Computed values

Formula  System  Method  Remark  Isotropic ¹⁷O hyperfine constant a_iso [MHz]  ¹⁷O hyperfine tensor eigenvalue closest to zero [MHz]  Oxygen-17 principal hyperfine parameter A of intermediate magnitude [MHz]  Largest-magnitude principal component of the oxygen-17 hyperfine interaction [MHz]
a-InGaZnO₄ (cooling rate 3 K/ps)  O atom (neighbours Zn at 1.92 Å (which has 4 O), In at 2.06 Å (6 O), In at 2.16 Å (6 O); 2.36 Å from the defect) at interstitial H (charge 0; as H on metal; nearest metals Zn at 1.7 Å, Ga at 2.1 Å, Ga at 2.6 Å, In at 2.9 Å and In at 3.3 Å)  r²SCAN  a learned potential made the glass; the structure isn't a minimum in HSE06; this form is never the stable one in HSE06  -48.0  -22.0  -23.0  -98.0